Cu2ZnSnS4 in I-4, N on S's site, in the growth that favours it most | r2SCAN with HSE06 band edges | E_f(q = 0, EF = E_VBM) 3.22 eV | E_f(q = -1, EF = E_VBM) 3.29 eV
ordered MgSe0.5S0.5 in P3m1, Va(S) center, under the most favorable growth conditions for the defect | r2SCAN with HSE06 band edges | E_f(q = +2, EF = E_VBM) -2.81 eV | E_f(q = +1, EF = E_VBM) -0.55 eV | E_f(q = 0, EF = E_VBM) 1.49 eV | E_f(q = -1, EF = E_VBM) 5.43 eV | E_f(q = -2, EF = E_VBM) 10.00 eV